LAK on r2SCAN geometries gives an In atom (neighbours O at 2.13, 2.16, 2.17, 2.17, 2.18 and 2.20 Å; nearest metal In at 3.09 Å; 4.69 Å from the defect) at an O vacancy (charge +1; the missing O was bonded to 3 In and 1 Ga; nearest metals In at 2.0 Å, In at 2.1 Å, In at 2.4 Å, Ga at 2.4 Å and Ga at 2.9 Å) in amorphous InGaZnO4 (a-InGaZnO4) (remark: not checked against measurements; a learned potential made the glass; the isotropic part lacks core polarization; this form is never the stable one in HSE06) a ¹¹⁵In isotropic hyperfine coupling constant of 84.0 MHz, a principal value of A(¹¹⁵In) with the smallest magnitude of 80.0 MHz, a ¹¹⁵In hyperfine interaction along the principal axis of second-strongest coupling of 81.0 MHz and a strongest principal hyperfine coupling to the indium-115 nucleus of 90.0 MHz.